{"formula": "Sc3Ni2Si4", "sg": "C2/m, No. 12", "xc": "r²SCAN", "3d orbital population per Sc atom (occupied states)": 2.0, "scandium 3d band centre (filled states only, Fermi level at zero) [eV]": -2.21, "3d orbital population per Ni atom (occupied states)": 8.9, "nickel 3d band centre (filled states only, Fermi level at zero) [eV]": -2.48, "3p orbital population per Si atom (occupied states)": 3.1, "silicon 3p band centre (filled states only, Fermi level at zero) [eV]": -3.51}
{"formula": "Sc5AuGa4", "sg": "P4/mmm, No. 123", "xc": "r²SCAN", "interband part of Im ε(ω) at a photon energy of 0.5 eV": 40, "interband part of Im ε(ω) at a photon energy of 0.75 eV": 40, "interband part of Im ε(ω) at a photon energy of 1 eV": 40, "interband part of Im ε(ω) at a photon energy of 1.25 eV": 38, "interband part of Im ε(ω) at a photon energy of 1.5 eV": 34, "interband part of Im ε(ω) at a photon energy of 2 eV": 22}
{"formula": "EuNiAtO6", "sg": "P312, No. 149", "xc": "r²SCAN+U", "computed band gap [eV]": 0.1}
{"formula": "MgPd2F8", "sg": "C2/m, No. 12", "xc": "r²SCAN shifted to the HSE06 gap", "n∞": 1.94, "optical dielectric constant": 3.76, "refractive index at 589 nm": 2.10, "Δn (long-wavelength limit)": 0.447, "birefringence (λ = 589 nm)": 0.734, "threshold energy for direct absorption of 1 per micrometer [eV]": 3.22}